{"formula": "cubic TiTaW2(110) surface", "sg": "F-43m", "case": "d_slab = 11.2 Å", "xc": "DFT (PBEsol)", "surface energy [J/m²]": 2.79}
{"formula": "orthorhombic ordered Mg0.2Zn0.8S0.8Se0.2(100) surface", "sg": "Imm2", "case": "d_slab = 5.8 Å", "xc": "DFT (PBEsol)", "calculated smallest direct gap [eV]": 2.067}
{"formula": "Ta2Rh2In", "case": "(001) slab, thickness t ≈ 8 Å (ordered-cell indices), Nb substitution at the outermost Ta sites", "xc": "MS-PBEl", "density of states within about 0.2 eV of the Fermi level [states/eV per atom]": 1.054}
{"formula": "TiNi3Si4", "sg": "Pm", "case": "neutral Ni-on-Ti antisite, 32-atom cell", "xc": "DFT (r2SCAN)", "density of states within about 0.4 eV of the Fermi level [states/eV per atom]": 0.474}